Computed values

LaScSi$_{2}$O$_{7}$ in C2, monoclinic by PBE → lattice constant a 6.972 Å, lattice constant b 8.894 Å, lattice constant c 4.721 Å, density 4.062 g/cm³, mean distance to the nearest neighbour 1.749 Å, β of the conventional cell 100.5 °
Pr-Cu-Al compound PrCuAl$_{3}$ in I4mm, tetragonal by PBEsol → lattice constant a 4.223 Å, lattice constant c 10.41 Å, density 5.106 g/cm³, mean distance to the nearest neighbour 2.537 Å, shortest distance from Pr to its first shell of neighbours 3.131 Å, longest distance from Pr to its first shell of neighbours 3.354 Å